Computed values

Task: estimate the GGA-PBEsol result for VCa2N3 (001) (No. 15) (17.2 Å thick film).
Answer: mean distance to the nearest neighbour 1.972 Å, distance between the film's outermost nuclei 16.22 Å and shortest distance between two atoms 1.704 Å